| Crystal | Space group | Case | Functional | Remark | Result |
|---|---|---|---|---|---|
| PtReSe4 | P3m1 | at 4.5 GPa | rev-vdW-DF2 | - | average volume per atom 19.9 Å3/atom |
| TiGeSiO₆ | P2, #3 | - | rSCAN | doubtful: it includes the strain energy of another functional's geometry | formation enthalpy -2.59 eV atom⁻¹ |
| SrMgNi | Pnma, #62 | - | DFT (PBE) | - | maximum site-projected spin moment 0.000 μ_B |
| MoSiC₂ | P3m1, #156 | (112̄0) plane strained biaxially by +3% | DFT (PBEsol) | - | unit-cell parameter a 3.153 Å; unit-cell edge length c 16.96 Å; ρ_calc 5.193 g cm⁻³; average nearest-neighbour interatomic distance 1.938 Å; minimum first-shell distance around Si 1.889 Å; maximum distance from Si to its first-shell neighbors 1.981 Å |